DFT results

| formula | functional | remark | result |
|---|---|---|---|
| WS2, doped with 10^19.5 cm⁻³ Nb, grown at 700 °C with anion share 0.8 | VASP (PBEsol) | - | base-10 logarithm of the hole concentration per cm³ 18.99; dopant supersaturation -0.627 eV |
| gallium-doped Si–28% Ge alloy grown at 700 °C with a dopant concentration of 10^19.45 cm⁻³ | HSE (25% exact exchange in Si, 33% in Ge) defect energies with mass action | - | base-10 logarithm of the hole concentration per cm³ 19.45; dopant supersaturation -0.0297 eV |
| WSe2 doped to 10^17.7 cm⁻³ with niobium and grown at 1100 °C in 10^−2.5 bar of hydrogen with the anion chemical potential a fraction 0.7 of the way from the anion-poor to the anion-rich limit | Our DFT code (r2SCAN) | - | base-10 logarithm of the hole concentration per cm³ 17.52; decimal logarithm of the compensation charge density in cm⁻³ 13.9; dopant supersaturation -1.49 eV |
| gallium-doped Ge–15% Si alloy grown at 900 °C with a dopant concentration of 10^20.62 cm⁻³ | Our DFT code (r2SCAN) | - | base-10 logarithm of the hole concentration per cm³ 20.62; log10 dopant solubility [cm^-3] 20.91 |
| magnesium-doped CuAlO2 with a dopant concentration of 10^20.6 cm⁻³, annealed at 600 °C after growth at 1070 °C, an anion share of 0.7, a copper share of 1 and a hydrogen partial pressure of 10^0 bar | Our DFT code (r2SCAN) | hydrogen from H2 or its compound with the anion, whichever gives it the lower chemical potential | base-10 logarithm of the hole concentration per cm³ 19.36; decimal logarithm of the compensation charge density in cm⁻³ 13.78; dopant supersaturation -0.645 eV |
| cadmium-doped GaSe with a dopant concentration of 10^18.1 cm⁻³, grown at 900 °C and anion share 1 | Our DFT code (r2SCAN) | - | base-10 logarithm of the hole concentration per cm³ 17.55; decimal logarithm of the compensation charge density in cm⁻³ 14.4; dopant supersaturation 0.0264 eV |
| crystal of CuScO2 grown at anion share 0.75, copper share 1 and a temperature of 780 °C, with magnesium doping of 10^19 per cm³ | HSE06 defect energies in mass-action equilibrium | - | base-10 logarithm of the hole concentration per cm³ 18.21; dopant supersaturation -0.180 eV |
| crystal of CuI with zinc doping of 10^15 per cm³, thermally annealed at 200 °C following 275 °C growth at anion share 1 under hydrogen at 10^−3 bar | VASP (PBEsol with hybrid band edges) | hydrogen from H2 or its compound with the anion, whichever gives it the lower chemical potential | base-10 logarithm of the hole concentration per cm³ 19.27; decimal logarithm of the compensation charge density in cm⁻³ 17.12 |